Simulation summary

Calculations on Ti3Cu3O (space group Fd-3m) with r2SCAN meta-GGA yield a F_vib including zero-point energy at 50 K of 43 meV/atom, a F_vib including zero-point energy at 100 K of 41 meV/atom, a F_vib including zero-point energy at 200 K of 28 meV/atom, a F_vib including zero-point energy at 298 K of 5 meV/atom, a F_vib including zero-point energy at 600 K of -106 meV/atom and a F_vib including zero-point energy at 1000 K of -311 meV/atom.
With r2SCAN meta-GGA, we obtain for orthorhombic Sc2InSe4 (space group Cmcm, orthorhombic) a F_vib including zero-point energy at 50 K of 25 meV/atom, a F_vib including zero-point energy at 100 K of 19 meV/atom, a F_vib including zero-point energy at 200 K of -5 meV/atom, a F_vib including zero-point energy at 298 K of -41 meV/atom, a F_vib including zero-point energy at 600 K of -193 meV/atom and a F_vib including zero-point energy at 1000 K of -455 meV/atom.
With r2SCAN meta-GGA, we obtain for tetragonal PtScTaO6 (space group P4_2nm, tetragonal) a F_vib including zero-point energy at 50 K of 72 meV/atom, a F_vib including zero-point energy at 100 K of 70 meV/atom, a F_vib including zero-point energy at 200 K of 62 meV/atom, a F_vib including zero-point energy at 298 K of 48 meV/atom, a F_vib including zero-point energy at 600 K of -33 meV/atom and a F_vib including zero-point energy at 1000 K of -194 meV/atom.
Calculations on tetragonal Ag2ZnSiSe4 (space group I-4, tetragonal) with r2SCAN meta-GGA yield a F_vib including zero-point energy at 50 K of 27 meV/atom, a F_vib including zero-point energy at 100 K of 21 meV/atom, a F_vib including zero-point energy at 200 K of -4 meV/atom, a F_vib including zero-point energy at 298 K of -41 meV/atom, a F_vib including zero-point energy at 600 K of -194 meV/atom and a F_vib including zero-point energy at 1000 K of -457 meV/atom.
With r2SCAN meta-GGA, we obtain for monazite-type CaSO4 a F_vib including zero-point energy at 50 K of 91 meV/atom, a F_vib including zero-point energy at 100 K of 89 meV/atom, a F_vib including zero-point energy at 200 K of 81 meV/atom, a F_vib including zero-point energy at 298 K of 65 meV/atom, a F_vib including zero-point energy at 600 K of -12 meV/atom and a F_vib including zero-point energy at 1000 K of -167 meV/atom.
With r2SCAN meta-GGA, we obtain for orthorhombic TiP2 (space group Pnma, orthorhombic) a F_vib including zero-point energy at 50 K of 52 meV/atom, a F_vib including zero-point energy at 100 K of 51 meV/atom, a F_vib including zero-point energy at 200 K of 43 meV/atom, a F_vib including zero-point energy at 298 K of 26 meV/atom, a F_vib including zero-point energy at 600 K of -65 meV/atom and a F_vib including zero-point energy at 1000 K of -244 meV/atom.
With r2SCAN meta-GGA, we obtain for orthorhombic Ca2LaTaN4 (space group Pmn2_1, orthorhombic) a F_vib including zero-point energy at 50 K of 61 meV/atom, a F_vib including zero-point energy at 100 K of 59 meV/atom, a F_vib including zero-point energy at 200 K of 48 meV/atom, a F_vib including zero-point energy at 298 K of 29 meV/atom, a F_vib including zero-point energy at 600 K of -66 meV/atom and a F_vib including zero-point energy at 1000 K of -249 meV/atom.
Calculations on rhombohedral La6NbO12 (space group R-3, rhombohedral) with r2SCAN meta-GGA yield a F_vib including zero-point energy at 50 K of 48 meV/atom, a F_vib including zero-point energy at 100 K of 45 meV/atom, a F_vib including zero-point energy at 200 K of 32 meV/atom, a F_vib including zero-point energy at 298 K of 10 meV/atom, a F_vib including zero-point energy at 600 K of -98 meV/atom and a F_vib including zero-point energy at 1000 K of -298 meV/atom.